Simulation summary

a shorted capacitor of wurtzite Al0.67Sc0.33N (0001) on Pt(111) and under Hf-ended HfN(111) (8 cation planes thick, ordered alloy with zigzag chains of the rarer cation, fcc Pt and rock-salt HfN strained to fit the film, abrupt single-domain model, at the top electrode) was studied in PBEsol on r2SCAN+rVV10 geometries (remark: the same calculation in r2SCAN+rVV10 missed its lab check; a band edge may be pinned at the Fermi level; includes any change in the interface's bonding), where its change in the electron barrier on polarization switching (pointing away from the electrode minus toward it) equals 0.52 eV.

an MFM capacitor at V = 0 (film: Pca21 Hf0.5Zr0.5O2 (001), both electrodes: TaN (111) with Ta termination) (NaCl-type TaN strained onto a cation-ordered film of 10 cation planes, sharp-interface monodomain model, polarization relative to the cubic CaF₂-type structure) was studied in PBEsol with a finer k-mesh on r2SCAN+rVV10 geometries (remark: the same calculation in r2SCAN+rVV10 missed its lab check; an electrode reconstructed; includes any change in the interface's bonding), where its change in the electron barrier on polarization switching (pointing away from the electrode minus toward it) equals -0.73 eV.